Computed values

Si(111) terminated with one F per outermost Si atom, etch step (*Si)3Si• + CCl4(g) → (*Si)3SiCl + CCl3(g) (the dangling bond taking Cl from CCl4), 1.15 nm² surface cell by rev-vdW-DF2//r2SCAN+rVV10 (remark: not checked against measurements) → binding energy of the reactant on the surface before reaction (negative if bound) -0.43 eV, reaction energy from the separated reactants to the separated products -1.21 eV, reaction energy from the separated reactants to the adsorbed products, before desorption -1.44 eV, energy change on desorption of the gaseous product 0.24 eV
H-terminated Si(001)-(2×1) except at the reaction site, reaction Si3H8(g) → Si2H5* + SiH3* (dissociative adsorption; Si2H5 goes to the Ge atom and SiH3 to the Si atom) at the two atoms of one dimer (bare Si and bare Ge), 2.36 nm² surface cell by r2SCAN+rVV10 (remark: not checked against measurements) → pre-reaction adsorption energy, negative when bound -0.61 eV, product energy referenced to the separated reactants -2.52 eV
α-cristobalite SiO₂(101) surface with a single-silanol density of 4.9 nm⁻², reaction O-Hf(NEtMe)(OH)2* + H2O → O-Hf(OH)3* + HNEtMe (co-reactant's ligand exchange; following O-H* + Hf(NEtMe)4 → O-Hf(NEtMe)3* + HNEtMe and then O-Hf(NEtMe)3* + H2O → O-Hf(NEtMe)2(OH)* + HNEtMe and then O-Hf(NEtMe)2(OH)* + H2O → O-Hf(NEtMe)(OH)2* + HNEtMe; the grafted Hf is bonded to one O and one OH of the surface), 1.63 nm² surface cell by ωB97M-V//r2SCAN+rVV10 (remark: not checked against measurements) → pre-reaction adsorption energy, negative when bound -0.73 eV, reaction energy from separated reactants to separated products -0.57 eV, reaction energy from separated reactants to adsorbed products, before desorption -1.68 eV, ΔE_des of the gaseous product 1.12 eV
pristine Cu(100) surface, etch step CH3Cl(g) → CH3 (on 2 Cu) + Cl (on 4 Cu) (CH3Cl breaking its C-Cl bond), 1.01 nm² surface cell by r2SCAN+rVV10 (remark: not checked against measurements) → binding energy of the reactant on the surface before reaction (negative if bound) -0.52 eV, energy of reaction, separated reactants to product -1.91 eV
hydroxylated bixbyite In2O3(111), with 3.4 bridging OH per nm², reaction O-H* + InMe3 → O-InMe2* + CH4 (first ligand exchange), 1.78 nm² cell by HSE06-D3(BJ)//r2SCAN+rVV10 (remark: not checked against measurements) → pre-reaction adsorption energy, negative when bound -1.59 eV, reaction energy from separated reactants to separated products -1.22 eV, reaction energy ΔE, separated reactants → separated products, at the most favorable site found -2.14 eV, reaction energy from separated reactants to adsorbed products, before desorption -1.50 eV, ΔE_des of the gaseous product 0.29 eV
H-covered 4H-SiC(0001) with bilayer steps, apart from the reacting sites, reaction C2H2(g) → C2H2* (addition to dangling bonds; one C atom bonds to the bare site) at a bare C atom at a step's edge, neighbouring C site occupied by H, cell area 2.62 nm² by RPBE//r2SCAN+rVV10 (remark: not checked against measurements) → pre-reaction adsorption energy, negative when bound 0.08 eV, product energy referenced to the separated reactants -0.26 eV
NH₂/NH-terminated β-Si₃N₄(0001) (6.0 NH₂/nm², 6.0 NH/nm²), etch step (*N)2(*NH)Si(SH) + HF(g) → (*N)2SiF(SH) + *NH2 (HF breaking the Si-N back bond (to *NH)), 1.50 nm² surface cell by r2SCAN+rVV10 (remark: not checked against measurements) → initial-state adsorption energy Ead (negative for binding) -0.74 eV, relative energy of the product (separated reactants = 0) 1.31 eV
Ge(111) surface with H termination, reaction SnH4(g) + H* → SnH3* + H2(g) (exchange with a surface group; the two bonds swap partners) at a surface Ge atom, 1.25 nm² surface cell by rev-vdW-DF2//r2SCAN+rVV10 (remark: not checked against measurements) → pre-reaction adsorption energy, negative when bound -0.15 eV, reaction energy ΔE, separated reactants → separated products, at the most favorable site found -0.70 eV
hydroxyl-terminated m-HfO₂(-111) with 2.3 terminal and 2.3 bridging OH groups per nm², etch step *Hf + *OH + HBr(g) → *Hf-Br + H2O(g) (HBr turning OH into H2O), 1.31 nm² surface cell by HSE06-D3(BJ)//r2SCAN+rVV10 (remark: not checked against measurements) → binding energy of the reactant on the surface before reaction (negative if bound) -0.64 eV, reaction energy from the separated reactants to the separated products -0.67 eV, reaction energy from the separated reactants to the adsorbed products, before desorption -1.82 eV, energy change on desorption of the gaseous product 1.14 eV
(10-10) surface of AlN with one NH₂ group on each outermost aluminum atom and one hydrogen atom on each outermost nitrogen atom, reaction N-H* + BCl3 → N-BCl2* + HCl (first ligand exchange), 0.93 nm² supercell by RPBE//r2SCAN+rVV10 (remark: not checked against measurements) → reactant Ead (negative for exothermic adsorption) -0.36 eV, reaction energy from separated reactants to separated products 0.09 eV, ΔE_rxn (separated reactants → separated products, best site found) -0.05 eV, reaction energy from isolated reactants to adsorbed products (before desorption) -0.29 eV, energy required to desorb the gaseous product 0.38 eV